{"formula": "trigonal Mo2Re2SSe7", "sg": "P3m1, #156", "case": "4 GPa", "xc": "rev-vdW-DF2", "volume [Å³ per atom]": 18.5}
{"formula": "Ti2V2CN", "sg": "C2/m", "case": "+0.5% biaxial strain in the (001) plane", "xc": "DFT (PBEsol)", "volume [Å³ per atom]": 11.5}
{"formula": "K2NbBiO6", "sg": "Fm-3m", "xc": "revPBE", "volume [Å³ per atom]": 14.6}
{"formula": "1T-chromium diselenide", "xc": "DFT-LDA", "volume [Å³ per atom]": 18.6}